Computed values

HSE06 on r²SCAN+rVV10 geometries gives a free-standing (001) film of 6 cation layers cut from polar orthorhombic (Pca21) Hf0.5Zr0.5O2 (polar axis c, Hf and Zr in alternate planes, with 1 × (O replaced by 2 Cl) on each face per 26 Å² cell, faces named by its polarization as cut) (remark: not checked against measurements; the film left that phase as it relaxed, and what it became depends on the search; rough, as the bare film leaves this phase) a reaction energy relative to the bare film per O replaced by 2 Cl, consuming HCl and releasing H₂O (negative if favorable) of -0.730 eV.
HSE06 on r²SCAN+rVV10 geometries predicts that a free-standing (011) film of 4 cation layers cut from polar orthorhombic (Pca21) ZrO2 (polar axis c, with 1 × (F⁻ added on the positive face and O replaced by F on the negative face) per 38 Å² cell) (remark: not checked against measurements; rough, as the bare film leaves this phase) has a formation energy per surface charge pair from the bare film and HF, with H₂O as byproduct (negative values are favorable) of -1.616 eV.